1. tetragonal ordered AgI$_{0.5}$Cl$_{0.5}$ (space group P4/mmm, no. 123): DFT (LDA) (remark: doubtful: the cell and its end members may not have kept one structure) ΔH$_{mix}$ relative to AgCl (Fm$\bar{3}$m) and AgI (Fm$\bar{3}$m) 30.34 meV/atom